rhombohedral MoSTe (space group R3m, rhombohedral)
functional: PBE+D3(BJ)
volume per atom: 20.4 Å3/atom

Mg5ZnAl4N8 (space group P1)
functional: PBE+D3
remark: doubtful: it includes the strain energy of another functional's geometry
ΔH_mix relative to Mg₃Al₂N₄ (C2/c) and Zn₃Al₂N₄ (C2/c): 11.75 meV/atom